Computed values

* HgZn7Te8 [Pm], -1.5% biaxial strain in the (010) plane: PBE0@PBE calculated Eg^dir 2.443 eV
* BaIPPb [Pmm2, No. 25], at 1.5 GPa: PBEsol (remark: doubtful: the gap is so narrow that the bands may be crossed or inverted) calculated Eg 0.06 eV
* ReS4W [P-3m1, No. 164]: PBEsol (remark: doubtful: it includes the strain energy of another functional's geometry) ΔEf -0.61 eV per atom
* YAlO3 [R3m]: SevenNet-0+D3(BJ) (machine-learned potential) ΔEf -2.73 eV per atom; vs measured: YAlO3 (perovskite, Pnma): formation enthalpy -1813.4 kJ/mol, or -3.7589 eV/atom (298 K)
* Sc2GaAl3N6 [P-1]: PBE calculated Eg 1.35 eV
* C4SiTa6Zr [P-6m2, No. 187]: MACE-MPA-0 (machine-learned potential) ΔEf -0.52 eV per atom
* Ga3AlAs4 [P3m1], at 1 GPa: LDA direction-averaged hole mass mh (harmonic mean) 0.139 m0
* CoFe [Cmmm]: PBEsol calculated density 8.761 g cm⁻³, average nearest-neighbour interatomic distance 2.410 Å, unit-cell parameter a 2.779 Å, unit-cell parameter b 3.975 Å, unit-cell edge length c 3.939 Å, minimum Co–neighbor distance d_min 2.410 Å; vs measured: CoFe (wairauite, Pm-3m): density 8.23 g/cm³ (calculated from X-ray cell)
* CuSe4W [P-1, No. 2]: TPSS (remark: doubtful: it includes the strain energy of another functional's geometry) ΔEf -0.06 eV per atom
* ordered Sc0.8In0.2N [I4/m, No. 87]: PBEsol average electron effective mass 0.56 m0
* HfZr3O8 [Pmm2], -3% biaxial strain in the (001) plane: PBEsol longest O–neighbour distance in the first coordination sphere 2.634 Å, perpendicular strain ε⊥ along the (001) normal 1.542 %
* Hf2S4Se2Zr [P3m1, No. 156], -0.5% biaxial strain in the (0001) plane: PBE+D3(BJ) direction-averaged hole mass mh (harmonic mean) 0.300 m0, energy difference ΔE with respect to the unstrained lattice 0.645 meV per atom, half-trace of the in-plane stress tensor (compression negative) -0.801 GPa
* Ga3Ge2 [R-3m, No. 166]: rev-vdW-DF2 density of states within about 0.2 eV of the Fermi energy 0.448 states/eV per atom
* La2O6SnZn [R-3, No. 148]: PBE volume 13.5 Å³/atom
* Ca2MgNiO6 [P4/mmm, No. 123]: PBEsol (remark: doubtful) max. atomic spin moment ms 0.489 μB
* Pb2S6SnTi [Amm2, No. 38], at 1 GPa: PBEsol unit-cell parameter a 8.215 Å, unit-cell parameter b 7.209 Å, unit-cell edge length c 8.722 Å, calculated density 4.973 g cm⁻³, average nearest-neighbour interatomic distance 2.407 Å, minimum first-shell coordination distance d_min of Ti 2.212 Å